DFT results

| compound | space group | functional | remark | result |
|---|---|---|---|---|
| Ag5Zn | P4/mmm, #123 | LDA | - | volume per atom 15.6 A^3/atom |
| SnWS2Se2 | P-6m2, #187 | HSE06+D3(BJ) | without LO-TO splitting | highest-frequency Γ mode without LO–TO splitting 417 1/cm |